Within PET-OMat-S (machine-learned potential), ZrAu2 (space group Cmmm) is found to have a volume per atom of 18.7 Å³ per atom.

Within CHGNet 0.3.0 (machine-learned potential), Sr2LaWO6 (space group C2/m) (+1% biaxial strain in the (001) plane) is found to have a volume per atom of 15.6 Å³ per atom.

Within GAM, V2Fe3Ni3 (space group Pmmm) (remark: doubtful) is found to have a calculated energy gap of 0.00 eV.

W5Ta (space group P4/mmm) (+2% biaxial strain parallel to (001)) was studied in GGA-PBEsol, where its DOS within ~0.2 eV of EF equals 0.391 states/eV per atom, its elastic strain energy equals 19.98 meV/atom and its avg. in-plane stress (+ = tension) equals 9.951 GPa.

Within MACE-MPA-0+D3(BJ) (machine-learned potential), AgIn4AlSe8 (space group P-42m) is found to have a bulk modulus of 34 GPa.

MgMoN2 (space group P63/mmc) was studied in mTASK, where its absorption edge at α = 10 μm⁻¹ equals 2.402 eV, its R at 589 nm equals 34.26 %, its optical constant n at 589 nm equals 3.821, its absorption index k at 589 nm equals 0.082, its optical constant n at 193 nm equals 2.964 and its absorption index k at 193 nm equals 1.738.

KIrSe2 (space group P-3m1) (on the lattice of KIrS2) was studied in GAM, where its bulk modulus equals 105 GPa.

Sr3Mg2Ag2Bi4 (space group P-3m1) was studied in r²SCAN, where its formation energy from the elements equals -0.74 eV per atom.

Within GGA-PBEsol, V3Te4 (space group C2/m) is found to have a DOS within ~0.2 eV of EF of 0.755 states/eV per atom, a spin polarization around the Fermi energy of 10.50 % and a highest spin magnetic moment among all atomic sites of 1.680 Bohr magnetons.

Within GGA-PBEsol, Fe3CuO (space group Pm-3m) is found to have a magnetic moment of 1.36 μ_B/atom.

Within MACE-MPA-0 (machine-learned potential), CoRh3Bi4P4 (space group P1) is found to have a formation energy from the elements of -0.35 eV per atom.

Within PBEsol+DMFT, MnNi6 (space group R-3m) is found to have a largest long-lived d-shell local moment in the paramagnetic state of 2.948 Bohr magnetons and a largest instantaneous d-shell magnetic moment of 3.270 Bohr magnetons.

Within r²SCAN, Zn5In2S8 (space group I-4m2) is found to have a formation energy from the elements of -0.89 eV per atom.

Within rev-vdW-DF2, Hf3TiS2Se6 (space group P3m1) is found to have a volume per atom of 23.3 Å³ per atom.

Within HSE06+D3(BJ), HfNbPtS6 (space group P3m1) (-4.5% (0001) biaxial strain, out-of-plane dimension fixed) is found to have a DOS within ~0.2 eV of EF of 0.172 states/eV per atom.

BaLa2Nb2O9 (space group I4/mmm) was studied in DD-RSH-CAM, where its calculated minimum vertical band gap equals 3.776 eV and its median energy of optical excitations equals 10.15 eV.

Within GGA-PBEsol, InGa2Al3N6 (space group P3m1) is found to have a VRH shear modulus G of 97.51 GPa, a Young's modulus (Voigt–Reuss–Hill average) of 248.3 GPa, an elastic stiffness constant C11 of 323.2 GPa, an elastic stiffness constant C12 of 121.3 GPa and an elastic stiffness constant C13 of 97.49 GPa.

Within GGA-PBEsol, Ni3Au2CuSn2 (space group Pm) (+2.4% strain along the [100] axis, no transverse cell relaxation) is found to have a DOS within ~0.2 eV of EF of 0.581 states/eV per atom, an elastic strain energy of 4.839 meV/atom and an axial stress under uniaxial loading (tensile positive) of 4.132 GPa.

Within HSE06, Ag2HgGeS2Se2 (space group Fmm2) is found to have a calculated energy gap of 0.82 eV.

Within LDA, Sn4S6TeSe (space group Pm) (remark: doubtful: it includes the strain energy of another functional's geometry) is found to have a formation energy from the elements of -0.32 eV per atom.

scheelite SrWO4 (space group I41/a) (+1.5% [110] uniaxial strain) was studied in optB88-vdW, where its elastic strain energy equals 1.068 meV/atom and its axial stress under uniaxial loading (tensile positive) equals 1.481 GPa.

Within GGA-PBEsol, PtNi15 (space group P-6m2) is found to have a DOS within ~0.4 eV of EF of 1.662 states/eV per atom, a spin polarization around the Fermi energy of -64.85 % and a highest spin magnetic moment among all atomic sites of 0.680 Bohr magnetons.

NiGe (space group C2/m) was studied in r²SCAN, where its minimum first-shell distance around Ge equals 2.374 Å and its distance from germanium to the furthest atom in its first coordination sphere equals 2.488 Å.

La18Ir3CoNi2 (space group P-1) (at 6 GPa) was studied in GGA-PBEsol, where its DOS within ~0.4 eV of EF equals 1.053 states/eV per atom.